Within optB86b-vdW, tetragonal cesium lead tribromide is found to have a CBM effective mass of 0.24 m_e.
Within GGA-PBEsol, RuF2Cl2 in Cmmm (remark: not the ground state; doubtful: the gap is so narrow that the bands may be inverted) is found to have a CBM effective mass of 2.17 m_e.
Within rev-vdW-DF2, Al<sub>5</sub>H<sub>9</sub> in I4mm, no. 107 is found to have a CBM effective mass of 0.76 m_e.
Within r²SCAN+rVV10, Ba<sub>3</sub>AsClBr<sub>2</sub> in P4/mmm, no. 123 is found to have a CBM effective mass of 0.41 m_e.
Ge1 La1 Lu1 N2 O2 in No. 156 was studied in HSE, where its CBM effective mass equals 0.54 m_e.
Within r²SCAN, BiTl<sub>2</sub>FeO<sub>6</sub> in R3, no. 146 (remark: not the ground state; doubtful) is found to have a CBM effective mass of 1.14 m_e.
Within r²SCAN, Ga<sub>4</sub>AlBP<sub>4</sub>Sb<sub>2</sub> in Cm, no. 8 (keeping the Ga<sub>4</sub>AlBAs<sub>4</sub>Sb<sub>2</sub> lattice) is found to have a CBM effective mass of 0.10 m_e.
C<sub>26</sub>H<sub>16</sub>Te<sub>2</sub> in P2/c, no. 13 was studied in vdW-DF-cx, where its CBM effective mass equals 7.52 m_e.
theta-aluminium oxide in C2/m, no. 12 (strained +3.38% in shear between [100] and [010]) was studied in HSE (remark: doubtful: the differences between the cells may be largely numerical noise or rounding), where its CBM effective mass equals 0.38 m_e.
LaY<sub>3</sub>Ge<sub>2</sub>Mo<sub>2</sub>O<sub>16</sub> in C2, no. 5 (biaxially strained by +1.5% in the (010) plane) was studied in r²SCAN (remark: doubtful), where its CBM effective mass equals 2.59 m_e.
C<sub>6</sub>H<sub>3</sub>F<sub>3</sub> in C2/c, no. 15 (P = 2 GPa) was studied in r²SCAN+D3(BJ), where its CBM effective mass equals 2.72 m_e.
Within r²SCAN, BaCaAl<sub>4</sub>Se<sub>4</sub>Te<sub>4</sub> in C222, no. 21 (uniaxial [010] strain of +0.75%) is found to have a CBM effective mass of 0.45 m_e.
Within r²SCAN+D3(BJ), helium in Im-3m, no. 229 (P = 2 GPa) is found to have a CBM effective mass of 1.05 m_e.
PbScAuSe<sub>3</sub> in P2<sub>1</sub>/m, no. 11 was studied in GGA-PBEsol (remark: doubtful: the gap is so narrow that the bands may be inverted), where its CBM effective mass equals 0.20 m_e.
Within GLLB-SC, B-type yttrium(III) oxide (P = 5 GPa) is found to have a CBM effective mass of 1.16 m_e.
GaAlP<sub>2</sub> in P3m1, no. 156 (biaxially strained by +2% in the (0001) plane) was studied in DFT-LDA, where its CBM effective mass equals 0.15 m_e.
Within DFT-LDA, W<sub>4</sub>S<sub>7</sub>Te in P3m1, no. 156 (remark: doubtful: the gap is so narrow that the bands may be inverted) is found to have a CBM effective mass of 0.45 m_e.
Within HSE06+D3, C<sub>8</sub>H<sub>12</sub>S<sub>4</sub> in P-1, no. 2 (P = 1.5 GPa) (remark: doubtful) is found to have a CBM effective mass of 1.82 m_e.
BaLuAgS<sub>3</sub> in Cmcm, no. 63 (biaxially strained by +1% in the (001) plane) was studied in r²SCAN, where its CBM effective mass equals 0.65 m_e.
SnAsSe in Pnna (on the lattice of GeAsSe) was studied in rev-vdW-DF2 (remark: doubtful), where its CBM effective mass equals 0.25 m_e.
Within HLE17, As2S2Se in R3m (+1% biaxial strain in the (0001) plane) is found to have a CBM effective mass of 0.22 m_e.
Within r²SCAN, YSc2Al2N5 in C2/m (-0.5% biaxial strain in the (001) plane) is found to have a CBM effective mass of 0.40 m_e.
Hf<sub>2</sub>Pt<sub>2</sub>S<sub>3</sub>Se<sub>5</sub> in P3m1, no. 156 was studied in r²SCAN+D3(BJ), where its CBM effective mass equals 0.57 m_e.
Within DFT-LDA, Cd<sub>3</sub>ZnSe<sub>4</sub> in P-43m, no. 215 (keeping the Cd<sub>3</sub>ZnS<sub>4</sub> lattice) is found to have a CBM effective mass of 0.07 m_e.